DFT results

α-AlF3, (11-20) surface, reaction Al* + PMe3(g) → Al(PMe3)* at a top Al atom (originally bonded to 5 F), 1.39 nm² surface cell; r²SCAN+rVV10 (remark: not checked against measurements); reaction energy of the ligand's uptake: -1.80 eV
α-cristobalite SiO2(101) with 4.9 F per nm², reaction Si* + F* + CH3SH(g) → Si(SCH3)* + HF(g) at a top Si atom (originally bonded to 3 O and 1 F), 1.63 nm² cell; rev-vdW-DF2//r²SCAN+rVV10 (remark: not checked against measurements); reaction energy of the ligand's uptake: 0.74 eV
fluorinated (0001)-oriented alpha-phase Al2O3, fluorine areal density 15.3×10¹⁴ cm⁻², reaction AlBr2* + F* + SiBr4(g) → AlBr3* + SiFBr3(g) at a top Al atom (originally bonded to 3 O and 3 F), 1.37 nm² surface cell; RPBE//r²SCAN+rVV10 (remark: not checked against measurements; a state may be metastable); reaction energy of the ligand's uptake: -0.76 eV
β-ZrF4(100) surface, reaction ZrBr* + F* + HBr(g) → ZrBr2* + HF(g) at a top Zr atom (originally bonded to 6 F), 1.54 nm² surface cell; ωB97M-V//r²SCAN+rVV10 (remark: not checked against measurements; a state may be metastable); reaction energy of the ligand's uptake: 0.33 eV
amorphous-phase HfF4, reaction Hf* + F* + CH4(g) → Hf(CH3)* + HF(g) at a top Hf atom (originally bonded to 6 F), 1.39 nm² surface cell; HSE06-D3(BJ)//r²SCAN+rVV10 (remark: not checked against measurements; one site of one small amorphous model); reaction energy of the ligand's uptake: 2.22 eV
NiCl2(10-14) with a single NiCl2 unit added, reaction Ni* + PEt3(g) → Ni(PEt3)* at the added Ni atom (originally bonded to 4 Cl), 1.44 nm² surface cell; rev-vdW-DF2//r²SCAN+rVV10 (remark: not checked against measurements; another spin state is close in energy); reaction energy of the ligand's uptake: -2.43 eV
clean In2O3(111), bixbyite (D5_3) structure, reaction InCl3(N2H4)* + N2H4(g) → InCl3(N2H4)2* at a top In atom (originally bonded to 5 O), 1.78 nm² surface cell; r²SCAN+rVV10 (remark: not checked against measurements; a state may be metastable); reaction energy of the ligand's uptake: -1.41 eV
La2O3(0001) (hexagonal, bare surface), reaction La(acac)* + Hacac(g) → La(acac)2* + H* (on O) at a top La atom (originally bonded to 6 O), 1.20 nm² surface cell; rev-vdW-DF2//r²SCAN+rVV10 (remark: not checked against measurements; crowded by its periodic images); reaction energy of the ligand's uptake: -1.81 eV
GaF3(01-12) with a single GaF3 unit added, reaction GaCl* + F* + HCl(g) → GaCl2* + HF(g) at the added Ga atom (originally bonded to 6 F), 2.01 nm² surface cell; ωB97M-V//r²SCAN+rVV10 (remark: not checked against measurements); reaction energy of the ligand's uptake: -0.16 eV
LaF3(0001) surface, reaction La(OiPr)* + F* + iPrOH(g) → La(OiPr)2* + HF(g) at a top La atom (originally bonded to 9 F), 1.33 nm² surface cell; ωB97M-V//r²SCAN+rVV10 (remark: not checked against measurements); reaction energy of the ligand's uptake: 0.34 eV
β-ZrF4(100) surface, reaction Zr* + CH3CN(g) → Zr(CH3CN)* at a top Zr atom (originally bonded to 6 F), 1.54 nm² surface cell; rev-vdW-DF2//r²SCAN+rVV10 (remark: not checked against measurements); reaction energy of the ligand's uptake: -1.36 eV
bare Cu2O(111), reaction Cu* + Hacac(g) → Cu(acac)* + H* (on O) at a top Cu atom (originally bonded to 1 O), 1.24 nm² cell; HSE06-D3(BJ)//r²SCAN+rVV10 (remark: not checked against measurements); reaction energy of the ligand's uptake: -1.31 eV
m-HfO2(-111), clean surface, reaction Hf* + CH3COOH(g) → Hf(CH3COO)* + H* (on O) at a top Hf atom (originally bonded to 6 O), 1.31 nm² surface cell; ωB97M-V//r²SCAN+rVV10 (remark: not checked against measurements); reaction energy of the ligand's uptake: -3.08 eV
MgF2(110), reaction Mg* + F* + Si(CH3)3(OCH3)(g) → Mg(OCH3)* + SiF(CH3)3(g) at a top Mg atom (originally bonded to 5 F), 1.58 nm² cell; rev-vdW-DF2//r²SCAN+rVV10 (remark: not checked against measurements); reaction energy of the ligand's uptake: 0.12 eV
fluorinated rutile SnO2(110) (9.3 F/nm²), reaction Sn* + F* + HCOOH(g) → Sn(HCOO)* + HF(g) at a top Sn atom (originally bonded to 5 O and 1 F), 1.29 nm² surface cell; HSE06-D3(BJ)//r²SCAN+rVV10 (remark: not checked against measurements; a state may be metastable; sensitive to the slab's thickness); reaction energy of the ligand's uptake: 0.16 eV
bare r-TiO2(110) (r = rutile), reaction Ti(acac)3* + Hacac(g) → Ti(acac)4* + H* (on O) at a top Ti atom (originally bonded to 5 O), 1.15 nm² surface cell; rev-vdW-DF2//r²SCAN+rVV10 (remark: not checked against measurements; a state may be metastable; crowded by its periodic images; sensitive to the slab's thickness); reaction energy of the ligand's uptake: -0.12 eV
surface-fluorinated wurtzite ZnO(10-10), θ(F) = 11.9 nm⁻², reaction Zn(NMe2)* + F* + HNMe2(g) → Zn(NMe2)2* + HF(g) at a top Zn atom (originally bonded to 4 F and 1 O), 1.34 nm² surface cell; HSE06-D3(BJ)//r²SCAN+rVV10 (remark: not checked against measurements; the last uptake includes an O atom's return to its site; the surface is metastable, as it has a lower form); reaction energy of the ligand's uptake: 0.22 eV
LaCl3(10-10) surface, reaction La* + CO(g) → La(CO)* at a top La atom (originally bonded to 8 Cl), 1.96 nm² surface cell; ωB97M-V//r²SCAN+rVV10 (remark: not checked against measurements); reaction energy of the ligand's uptake: -0.49 eV
fluorinated β-Ga2O3(010) with 11.6 F/nm², reaction Ga* + F* + HNMe2(g) → Ga(NMe2)* + HF(g) at a top Ga atom (originally bonded to 3 F and 2 O), 1.37 nm² surface cell; r²SCAN+rVV10 (remark: not checked against measurements; the surface is metastable, as it has a lower form); reaction energy of the ligand's uptake: -0.48 eV
m-ZrO2(-111), clean surface, reaction Zr(HCOO)2* + HCOOH(g) → Zr(HCOO)3* + H* (on O) at a top Zr atom (originally bonded to 6 O), 1.33 nm² surface cell; ωB97M-V//r²SCAN+rVV10 (remark: not checked against measurements; a state may be metastable); reaction energy of the ligand's uptake: -1.82 eV
ZnF2(110) surface, reaction ZnBr* + F* + HBr(g) → ZnBr2* + HF(g) at a top Zn atom (originally bonded to 5 F), 1.65 nm² surface cell; r²SCAN+rVV10 (remark: not checked against measurements); reaction energy of the ligand's uptake: -0.36 eV
LiF(100), reaction Li* + F* + HNMe2(g) → Li(NMe2)* + HF(g) at a top Li atom (originally bonded to 5 F), 1.18 nm² cell; HSE06-D3(BJ)//r²SCAN+rVV10 (remark: not checked against measurements); reaction energy of the ligand's uptake: 2.78 eV
CuCl2(001) surface, reaction Cu(CH3CN)* + CH3CN(g) → Cu(CH3CN)2* at a top Cu atom (originally bonded to 4 Cl), 1.67 nm² surface cell; HSE06-D3(BJ)//r²SCAN+rVV10 (remark: not checked against measurements; a lower magnetic state may exist; a state may be metastable; another spin state is close in energy; includes a change of distant moments; its electronic state is in doubt); reaction energy of the ligand's uptake: -0.81 eV